Computed values

C3H4AgN3 [Pna21] was studied in r2SCAN+rVV10 and r2SCAN, where its elastic modulus c11 equals 71.3 GPa, its elastic modulus c12 equals 49.4 GPa, its elastic modulus c13 equals 15.5 GPa, its elastic modulus c22 equals 91.3 GPa, its elastic modulus c23 equals 16.7 GPa and its elastic modulus c33 equals 25.9 GPa.
TaCa2N3 [Cmc21] was studied in r2SCAN, where its elastic modulus c11 equals 172 GPa, its elastic modulus c12 equals 99.9 GPa, its elastic modulus c13 equals 68.2 GPa, its elastic modulus c22 equals 178 GPa, its elastic modulus c23 equals 81.9 GPa and its elastic modulus c33 equals 90.1 GPa.
Within r2SCAN, ZnAlPSe [R3m] is found to have an elastic modulus c11 of 140 GPa, an elastic modulus c12 of 50.0 GPa, an elastic modulus c13 of 41.2 GPa, an elastic modulus c33 of 152 GPa, an elastic modulus c44 of 35.6 GPa and an elastic modulus c14 of -12.7 GPa.
Within r2SCAN+rVV10 and r2SCAN, ordered Mg0.5Hg0.5Se [Cm] is found to have an elastic modulus c11 of 79.7 GPa, an elastic modulus c12 of 35.9 GPa, an elastic modulus c13 of 39.0 GPa, an elastic modulus c22 of 77.4 GPa, an elastic modulus c23 of 44.0 GPa and an elastic modulus c33 of 68.3 GPa.
NbOI3 [C2] was studied in r2SCAN+rVV10 and r2SCAN, where its elastic modulus c44 equals 10.6 GPa, its elastic modulus c55 equals 5.9 GPa, its elastic modulus c66 equals 8.9 GPa, its elastic modulus c15 equals 1.7 GPa, its elastic modulus c25 equals 0.3 GPa and its elastic modulus c35 equals -0.8 GPa.
Within r2SCAN+U and HSE06, V3TiO8 [Cc] is found to have an elastic modulus c46 of -5.0 GPa.
Within r2SCAN+U and HSE06, Mn2MgGe4O12 [C2] is found to have an elastic modulus c11 of 191 GPa, an elastic modulus c12 of 81.6 GPa, an elastic modulus c13 of 89.9 GPa, an elastic modulus c22 of 171 GPa, an elastic modulus c23 of 71.0 GPa and an elastic modulus c33 of 196 GPa.
Within r2SCAN, SnGaBaH [P3m1] is found to have an elastic modulus c11 of 107 GPa, an elastic modulus c12 of 21.4 GPa, an elastic modulus c13 of 20.3 GPa, an elastic modulus c33 of 55.1 GPa, an elastic modulus c44 of 32.6 GPa and an elastic modulus c14 of -14.2 GPa.